Computed values

YTaC2 (space group R-3m) was studied in r2SCAN meta-GGA, where its formation energy equals -0.63 eV per atom.
Within r2SCAN+rVV10, Rb6SBr4 (space group R-3c, no. 167) is found to have a formation energy of -1.71 eV per atom.
Within r2SCAN+rVV10, Ni11Ge2Te4 (space group P4mm, no. 99) is found to have a formation energy of -0.22 eV per atom.
Within r2SCAN meta-GGA, CaFe2O4-type NaTi2O4 is found to have a formation energy of -3.03 eV per atom.